{"formula": "product complex of the gas-phase ligand exchange Cu(Me-amd) + Si2H6 → CuH + CH3NC(CH3)N(CH3)SiH2SiH3", "case": "singlet; Me-amd: N,N'-dimethylacetamidinate", "xc": "ωB97X-D3(BJ)", "relative entropy at 298 K and 1 bar (vs. separated reactants) [J/(mol K)]": -178.2, "length of the shorter additional bond between the reactants (Cu-Si) [Å]": 2.60, "Mayer bond order of the shorter additional Cu-Si bond between the two reactants": 0.15, "Cu–Si bond length for the longer additional bond between the two reactants [Å]": 2.79, "Mayer BO (Cu-Si, longer additional reactant–reactant bond)": 0.15, "sum of Hirshfeld charges on the atoms of the first reactant [e]": 0.23}
{"formula": "intermediate of the gas-phase ligand exchange Ir(C2H4)2Cp + AlH3 → IrH(C2H4)2 + AlH2Cp", "case": "singlet, with both the old and the new bonds", "xc": "ωB97X-D3(BJ)", "relative entropy at 298 K and 1 bar (vs. separated reactants) [J/(mol K)]": -168.5, "iridium–aluminum interatomic distance for the additional bond joining the reactants [Å]": 2.42, "Mayer bond order (MBO) of the additional Ir–Al bond linking the reactants": 0.60, "iridium–hydrogen interatomic distance for the additional bond joining the reactants [Å]": 1.71, "Mayer bond order (MBO) of the additional Ir–H bond linking the reactants": 0.48, "sum of Hirshfeld charges on the atoms of the first reactant [e]": -0.17}
{"formula": "entrance complex for the MoI3 + SiH3I abstraction channel of the gas-phase MoI4 + SiH3 reaction", "case": "quartet", "xc": "ωB97X-D3(BJ)", "relative entropy at 298 K and 1 bar (vs. separated reactants) [J/(mol K)]": -154.9, "molybdenum–silicon interatomic distance for the additional bond joining the reactants [Å]": 2.72, "Mayer bond order (MBO) of the additional Mo–Si bond linking the reactants": 0.48, "iodine–silicon interatomic distance for the additional bond joining the reactants [Å]": 3.17, "Mayer bond order (MBO) of the additional I–Si bond linking the reactants": 0.15, "sum of Hirshfeld charges on the atoms of the first reactant [e]": 0.05}
{"formula": "product complex for the gas-phase ligand-exchange reaction SiHCl3 + AlH(CH3)2 → SiH2Cl2 + Al(CH3)2Cl", "case": "singlet", "xc": "ωB97X-D3(BJ)", "relative entropy at 298 K and 1 bar (vs. separated reactants) [J/(mol K)]": -153.3, "chlorine–aluminum interatomic distance for the additional bond joining the reactants [Å]": 2.55, "Mayer bond order (MBO) of the additional Cl–Al bond linking the reactants": 0.32, "sum of Hirshfeld charges on the atoms of the first reactant [e]": -0.02}